W2IrRh (space group I4/mmm) / PBEsol+DMFT / computed band gap: 0.00 eV
potassium sodium iridium fluoride (K2NaIrF6) (space group Fm-3m) / DFT-LDA / computed band gap: 2.33 eV
Cu2HgSnSe2Te2 (space group Fmm2), +0.5% uniaxial strain along [010] / optB88-vdW / computed band gap: 0.00 eV
ZrMoSi (space group P-62m) / DFT-LDA / computed band gap: 0.00 eV
LiBeP (space group P4/nmm), -0.75% uniaxial strain along [001] / PBEsol+D3(BJ) / computed band gap: 1.02 eV
La2NbAsO8 (space group I-4m2) / GW (G₀W₀@HSE06) / computed band gap: 7.05 eV
tungsten aluminum boride (W4AlB) (space group I422) / DFT (PBEsol) / computed band gap: 0.00 eV
thallium yttrium sulfide (TlYS2) (space group R3m) / rSCAN / computed band gap: 1.67 eV
Te2Se (space group Cmcm) / rev-vdW-DF2 / computed band gap: 0.00 eV
CoCuAl2 (space group P4/mmm) / HSE06 hybrid DFT / computed band gap: 0.00 eV
C2F6S (space group P21/m), at p = 2 GPa / DD-r²SCANH / computed band gap: 9.62 eV
calcium palladium nitride (CaPdN) (space group P42/mmc) / optB86b-vdW / computed band gap: 0.00 eV
Zn3Cd2S2Te3 (space group Cm) / PBEsol+D3 / computed band gap: 0.70 eV
Sn2SiGeO8 (space group I-4m2) / HSE06 hybrid DFT / computed band gap: 3.67 eV
silver germanide (Ag2Ge) (space group P-1) / HSEsol / computed band gap: 0.00 eV
LaAuS2 (space group P21/m), +3.6% uniaxial strain along [100] / HSE06 hybrid DFT / computed band gap: 2.29 eV